crystal & symmetry & method & Rb 4p PDOS per atom integrated over occupied states & band center ε_4p − E$_{VBM}$ of occupied Rb states [eV] & Ag 4d PDOS per atom integrated over occupied states & band center ε_4d − E$_{VBM}$ of occupied Ag states [eV] & S 3p PDOS per atom integrated over occupied states & band center ε_3p − E$_{VBM}$ of occupied S states [eV] \\
\hline
Ag$_5$RbS$_3$ & P$\bar{6}$2c, No. 190 & DFT-r2SCAN & 6.0 & -10.76 & 9.8 & -3.78 & 5.0 & -2.79 \\